Task: estimate the r2SCAN shifted to the HSE06 gap result for perovskite SrTaO2N [I4/mcm].
Answer: static refractive index n(0) 2.52, ε_inf 6.33, optical constant n at 589 nm 2.83, birefringence Δn at long wavelengths 0.670, birefringence Δn at 589 nm 0.934 and optical absorption edge at 1 μm⁻¹ (direct transitions only) 2.20 eV

Task: estimate the r2SCAN shifted to the HSE06 gap result for Cs3InGa8 [I-4m2, No. 119].
Answer: static refractive index n(0) 5.03, ε_inf 25.3, optical constant n at 589 nm 4.50, birefringence Δn at long wavelengths 0.784, birefringence Δn at 589 nm 1.998 and optical absorption edge at 1 μm⁻¹ (direct transitions only) 0.77 eV

Task: estimate the r2SCAN shifted to the HSE06 gap result for spinel dilithium tetrachlorozincate.
Answer: static refractive index n(0) 1.74, ε_inf 3.01, optical constant n at 589 nm 1.76, Abbe no. 46, optical absorption edge at 1 μm⁻¹ (direct transitions only) 5.84 eV and theoretical blueshift of the absorption onset from the bandgap 0.02 eV

Task: estimate the r2SCAN shifted to the HSE06 gap result for RbIn(SeO3)2 [Pnma, No. 62].
Answer: static refractive index n(0) 1.77, ε_inf 3.12, optical constant n at 589 nm 1.80, birefringence Δn at long wavelengths 0.085, birefringence Δn at 589 nm 0.091 and Abbe no. 37